Q: What does ωB97X-D3(BJ) give for the gas-phase abstraction Co(EtCp)2 + CH3 → Co(cyclo[C(CHCH3)CHCHCHCH])(EtCp) + CH4?
A: The transition-state entropy relative to the separated reactants at 298 K and 1 bar for the triplet pathway is -127.1 J/(mol K) and the zero-point correction to the triplet barrier height measured from the separated reactants is -4.1 kJ/mol.

Task: estimate the ωB97X-D3(BJ) result for the gas-phase protolysis Ru(C2H5)Cp(CO)2 + CH3SH → Ru(C2H5)(CH3S)(CO)2 + CpH.
Answer: entropy of activation at 298 K with respect to the free reactants (singlet channel, 1 bar standard state) -180.9 J/(mol K) and ΔZPVE from the separated reactants to the singlet TS -7.4 kJ/mol

Q: What does ωB97X-D3(BJ) give for the gas-phase protolysis MnCp2 + CH3SH → Mn(CH3S)Cp + CpH (remark: a ground state's spin is unsure)?
A: The activation entropy at 298 K and 1 bar (from separated reactants, sextet path) is -159.7 J/(mol K) and the zero-point contribution to the activation enthalpy (from separated reactants, sextet path) is -4.9 kJ/mol.

Task: estimate the ωB97X-D3(BJ) result for the gas-phase silylation Ni(CH2CHCH2)Cp + Si2Cl6 → Ni(SiCl3)Cp + SiCl3CH2CHCH2.
Answer: transition-state entropy relative to the separated reactants at 298 K and 1 bar for the triplet pathway -169.4 J/(mol K) and zero-point correction to the triplet barrier height measured from the separated reactants 0.5 kJ/mol

Task: estimate the ωB97X-D3(BJ) result for the gas-phase abstraction by NH2 from Ru(C4H6)(PhEt) giving Ru(cyclo[C(CHCH3)CHCHCHCHCH])(CH2CHCHCH2) and NH3 (PhEt: ethylbenzene).
Answer: Δ‡S at 298 K and 1 bar (doublet PES, referenced to separated reactants) -148.6 J/(mol K) and ΔZPVE from the separated reactants to the doublet TS -2.2 kJ/mol

Q: What does PBE0-D3(BJ) give for the gas-phase reaction GaH2(SiH3) → GaH + SiH4 (remark: not checked against measurements)?
A: The single-step entropy of the transition state relative to the reactants at 298 K and 1 bar is -10 J/(mol K).

Q: What does ωB97X-D3(BJ) give for the gas-phase reaction Ru(cod)(CO)2 + SiH2Cl2 → RuH(SiHCl2)(cod)(CO)2 (cod: 1,5-cyclooctadiene)?
A: The entropy of activation at 298 K with respect to the free reactants (singlet channel, 1 bar standard state) is -172.3 J/(mol K) and the ΔZPVE from the separated reactants to the singlet TS is 0.7 kJ/mol.

Task: estimate the ωB97X-D3(BJ) result for the gas-phase protolysis TaH3Cp2 + PH3 → TaH3(PH2)Cp + CpH.
Answer: entropy of activation at 298 K with respect to the free reactants (singlet channel, 1 bar standard state) -136.2 J/(mol K) and ΔZPVE from the separated reactants to the singlet TS -4.5 kJ/mol

Task: estimate the ωB97X-D3(BJ) result for the oxidative addition PtCl2(CO)2(g) + H2S(g) → PtH(SH)Cl2(CO)2(g).
Answer: entropy of activation at 298 K with respect to the free reactants (singlet channel, 1 bar standard state) -142.0 J/(mol K) and ΔZPVE from the separated reactants to the singlet TS 0.2 kJ/mol

Q: What does ωB97X-D3(BJ) give for the gas-phase protolysis SiHF3 + H2 → SiH2F2 + HF?
A: The entropy of activation at 298 K with respect to the free reactants (singlet channel, 1 bar standard state) is -103.8 J/(mol K) and the ΔZPVE from the separated reactants to the singlet TS is 11.8 kJ/mol.

Task: estimate the ωB97X-D3(BJ) result for the gas-phase silylation NbBr5 + SiH2Cl2 → Nb(SiHCl2)Br4 + HBr.
Answer: entropy of activation at 298 K with respect to the free reactants (singlet channel, 1 bar standard state) -172.0 J/(mol K) and ΔZPVE from the separated reactants to the singlet TS -5.1 kJ/mol

Q: What does ωB97X-D3(BJ) give for SiF4 + SiH2Cl2 → SiHCl2SiF3 + HF (silylation, gas phase)?
A: The entropy of activation at 298 K with respect to the free reactants (singlet channel, 1 bar standard state) is -143.5 J/(mol K) and the ΔZPVE from the separated reactants to the singlet TS is -5.1 kJ/mol.

Task: estimate the ωB97X-D3(BJ) result for the gas-phase protolysis MoOCl4 + CH3CH2OH → MoO(CH3CH2O)Cl3 + HCl.
Answer: entropy of activation at 298 K with respect to the free reactants (singlet channel, 1 bar standard state) -173.3 J/(mol K) and ΔZPVE from the separated reactants to the singlet TS -8.1 kJ/mol

Task: estimate the ωB97X-D3(BJ) result for the protonolysis reaction SiBr3I(g) + HI(g) → SiBr2I2(g) + HBr(g).
Answer: entropy of activation at 298 K with respect to the free reactants (singlet channel, 1 bar standard state) -138.6 J/(mol K) and ΔZPVE from the separated reactants to the singlet TS -1.4 kJ/mol

Q: What does ωB97X-D3(BJ) give for the gas-phase reaction Cu(acac) + CH3OH → CuH(CH3O)(acac) (acac: acetylacetonate)?
A: The entropy of activation at 298 K with respect to the free reactants (singlet channel, 1 bar standard state) is -170.9 J/(mol K) and the ΔZPVE from the separated reactants to the singlet TS is -4.1 kJ/mol.

Q: What does ωB97X-D3(BJ) give for the gas-phase reaction MoCp2 + Si(OH)(NH2)3 → MoH(OSi(NH2)3)Cp2 (second reactant: a molecular model of a silanol on nitride; surface modeled: silicon nitride)?
A: The entropy of activation at 298 K with respect to the free reactants (singlet channel, 1 bar standard state) is -204.9 J/(mol K) and the ΔZPVE from the separated reactants to the singlet TS is -0.7 kJ/mol.

Task: estimate the ωB97X-D3(BJ) result for the protonolysis reaction Sn(CH3O)2(CH3)2(g) + CH3OH(g) → Sn(CH3O)3(CH3)(g) + CH4(g).
Answer: entropy of activation at 298 K with respect to the free reactants (singlet channel, 1 bar standard state) -179.7 J/(mol K) and ΔZPVE from the separated reactants to the singlet TS -5.6 kJ/mol

Q: What does ωB97X-D3(BJ) give for the gas-phase ligand exchange TaH3Cp2 + Al(CH3)3 → TaH2(CH3)Cp2 + AlH(CH3)2?
A: The entropy of activation at 298 K with respect to the free reactants (singlet channel, 1 bar standard state) is -195.3 J/(mol K) and the ΔZPVE from the separated reactants to the singlet TS is 9.0 kJ/mol.

Task: estimate the ωB97X-D3(BJ) result for the abstraction reaction SiCl(CH3)3 + OH → SiCl(CH2)(CH3)2 + H2O in the gas phase.
Answer: Δ‡S at 298 K and 1 bar (doublet PES, referenced to separated reactants) -125.6 J/(mol K) and ΔZPVE from the separated reactants to the doublet TS -5.9 kJ/mol

Q: What does ωB97X-D3(BJ) give for the bimolecular gas-phase exchange In(CH3)3 + SiF4 → In(CH3)2F + SiF3CH3?
A: The entropy of activation at 298 K with respect to the free reactants (singlet channel, 1 bar standard state) is -175.1 J/(mol K) and the ΔZPVE from the separated reactants to the singlet TS is 6.5 kJ/mol.

Q: What does ωB97X-D3(BJ) give for the gas-phase protolysis Nb((CH3)3CN)(N(CH3)2)3 + CH3CH(CH3)OH → Nb(CH3CH(CH3)O)((CH3)3CN)(N(CH3)2)2 + HN(CH3)2?
A: The entropy of activation at 298 K with respect to the free reactants (singlet channel, 1 bar standard state) is -193.3 J/(mol K) and the ΔZPVE from the separated reactants to the singlet TS is -4.0 kJ/mol.

Q: What does ωB97X-D3(BJ) give for the gas-phase protolysis ZrCl2F2 + HF → ZrClF3 + HCl?
A: The entropy of activation at 298 K with respect to the free reactants (singlet channel, 1 bar standard state) is -137.0 J/(mol K) and the ΔZPVE from the separated reactants to the singlet TS is -3.4 kJ/mol.

Task: estimate the ωB97X-D3(BJ) result for the gas-phase protolysis Ni(CH2CHCH2)Cp + HBr → NiCpBr + CH3CHCH2.
Answer: transition-state entropy relative to the separated reactants at 298 K and 1 bar for the triplet pathway -109.1 J/(mol K) and zero-point correction to the triplet barrier height measured from the separated reactants -3.3 kJ/mol

Task: estimate the ωB97X-D3(BJ) result for the bimolecular gas-phase exchange GeH4 + Al(CH3)2Cl → GeH3Cl + AlH(CH3)2.
Answer: entropy of activation at 298 K with respect to the free reactants (singlet channel, 1 bar standard state) -147.9 J/(mol K) and ΔZPVE from the separated reactants to the singlet TS 5.5 kJ/mol